DFT results

Q: What does r2SCAN meta-GGA give for Au4AgIn2Sn [Pmm2] (under uniaxial strain of -0.75% in the [100] direction)?
A: The density of states within about 0.2 eV of the Fermi energy is 0.319 states/eV per atom, the E_strained − E_unstrained is 0.179 meV/atom and the uniaxial stress (tension positive) is -0.279 GPa.

Task: estimate the HSE06 hybrid DFT result for ScGa3B4O12 [R32] (keeping the YGa3B4O12 lattice).
Answer: calculated smallest valence-to-conduction band gap at the same k-point 5.476 eV

Q: What does DFT (PBEsol) give for In5Sb3As2 [I-4m2]?
A: The Hill-averaged shear modulus GH is 22.00 GPa, the VRH Young's modulus is 57.02 GPa, the stiffness matrix element C11 is 80.68 GPa, the stiffness matrix element C12 is 23.72 GPa, the stiffness matrix element C13 is 36.53 GPa and the stiffness matrix element C33 is 65.00 GPa.

Task: estimate the DFT-LDA result for BaSrCoNiO5 [Pmmm] (pressure: 2 GPa).
Answer: density of states within about 0.2 eV of the Fermi energy 0.761 states/eV per atom, spin polarization around the Fermi energy -74.43 % and largest single-site spin moment (m_max) 1.923 μ_B

Q: What does PET-OMAD-S (machine-learned potential) give for Sn5C4Ge [R3m] (pressure: 5 GPa)?
A: The cell volume per atom is 17.1 A^3/atom.

Task: estimate the DFT-LDA result for FeNiO2 [P4/mmm] (remark: doubtful).
Answer: density of states within about 0.4 eV of the Fermi energy 1.111 states/eV per atom and spin polarization around the Fermi energy -57.48 %

Task: estimate the DFT-LDA result for a nanosheet of Sb2SSeTe (biaxial in-plane strain ε = +4.5%).
Answer: calculated band gap 0.48 eV

Task: estimate the HSE06@PBE result for Bi2TaNbO8 [Pm].
Answer: calculated smallest valence-to-conduction band gap at the same k-point 4.073 eV

Q: What does r²SCANh give for Zn3SSeTe [P3m1] (biaxial ε∥ = -1.5%, (0001) plane)?
A: The calculated smallest valence-to-conduction band gap at the same k-point is 1.421 eV.

Q: What does DFT (PBE) give for Mn2FeP12 [P-1]?
A: The magnetic moment is 0.00 μB/atom.

Task: estimate the AM05 result for Pt3PdGe4 [Pm].
Answer: density of states within about 0.2 eV of the Fermi energy 0.266 states/eV per atom

Q: What does PET-MAD-S 1.6 (machine-learned potential) give for Si7C [P-43m]?
A: The cell volume per atom is 17.2 A^3/atom.

Task: estimate the SevenNet-l3i5+D3(BJ) (machine-learned potential) result for Zn2Hg2S3Se [Pmm2] (under uniaxial strain of -0.8% in the [100] direction).
Answer: cell volume per atom 23.2 A^3/atom

Task: estimate the DFT-LDA result for ZrSi2O6 [C222] (remark: doubtful: it includes the strain energy of another functional's geometry).
Answer: formation energy -3.15 eV per atom

Task: estimate the DFT (PBE) result for NaLaPd10 [P6/mmm].
Answer: density of states within about 0.4 eV of the Fermi energy 0.833 states/eV per atom

Task: estimate the DFT (PBEsol) result for Sr2CaFeO4 [Pmmm].
Answer: calculated band gap 0.00 eV